compound & space group & case & functional & remark & magnetization M [μB per atom] \\
\hline
tetragonal NiFe2Mn & No. 123 & -2% uniaxial strain along [001] & LDA & doubtful & 0.53 \\
monoclinic CuCo & No. 8 & - & PBE & - & 0.77 \\
SrSbFeMnO6 & R3 & - & TPSS & - & 0.40 \\
monoclinic Ni2Pt & No. 10 & - & PBEsol & - & 0.53 \\
monoclinic TaVBa4O8 & No. 12 & - & PBE+U & - & 0.13 \\
VCl3 & - & 2D form, +2.4% biaxial strain in its plane & PBE & - & 0.50 \\
VFe2Co & P4/mmm & - & LDA & doubtful & 1.07 \\
BaSrRu2O6 & P4/mmm & - & PBE & - & 0.37 \\